DFT results

Compound	Space group	System	Functional	Remark	Result
alpha-quartz SiO$_{2}$	-	substitutional bromine impurity at the oxygen site (BrO), M$_{tot}$ = 0 μ_B at q = +1, M$_{tot}$ = 1 μ_B at q = 0	hybrid DFT (HSE06)	such energies were too low in their lab check	vertical photoionization energy (electron release from charge 0) 5.50 eV; vertical emission energy if radiative (hole capture at charge 0) 2.32 eV
4H-SiC	P63mc	Se on C's site, on the hexagonal site of C, net spin 0 μB at charge +2 and 1 μB at charge +1	hybrid DFT (HSE06)	such energies were too low in their lab check	vertical photoionization energy (electron release from charge +1) 1.25 eV; vertical emission energy if radiative (hole capture at charge +1) 1.89 eV
monoclinic HfO$_{2}$	-	fluorine-hydrogen pair (F$_{\mathrm{i}}$–H$_{\mathrm{i}}$), M$_{tot}$ = 1 μ_B at q = +1, M$_{tot}$ = 0 μ_B at q = 0	HISS	the host also self-traps holes; such values missed their lab check	vertical photoionization energy (hole release from charge +1) 3.24 eV
monoclinic ZrO$_{2}$	-	substitutional rhodium impurity at the zirconium site (RhZr), net spin moment: 1 μB for charge -4, 0 μB for charge -5, metastable defect configuration for charge -5	DFT (r2SCAN)	one charge is never the lowest (negative U); it has rearranged away from the named sites; one charge would lose its carrier to a band; such energies were too low in their lab check	vertical photoionization energy (electron release from charge -5) 1.31 eV
alpha-Al2O3	R-3c	Ga on Al's site, net spin 0 μB at charge 0 and 1 μB at charge -1	DFT (r2SCAN)	one charge is never the lowest (negative U); such energies were too low in their lab check	vertical photoionization energy (electron release from charge -1) 2.13 eV; vertical emission energy if radiative (hole capture at charge -1) 5.02 eV
InGaZnO$_{4}$	P2/m, No. 10	substitutional nitrogen impurity at the oxygen site (NO), cation-ordered structure, O site coordinated by 2 Ga + 2 Zn (mean distance 2.03 Å), total magnetic moment 1 μB for q = 0 and 0 μB for q = -1	HISS	such values missed their lab check	vertical photoionization energy (electron release from charge -1) 2.51 eV; vertical emission energy if radiative (hole capture at charge -1) 1.53 eV
diamond cubic Si	Fd-3m	S on Si's site next to a vacancy of Si, net spin 0 μB at charge 0 and 1 μB at charge -1	DFT (r2SCAN)	the spin is unsure; one charge would lose its carrier to a band; such energies were too low in their lab check	vertical photoionization energy (electron release from charge -1) 0.17 eV; vertical emission energy if radiative (hole capture at charge -1) 0.61 eV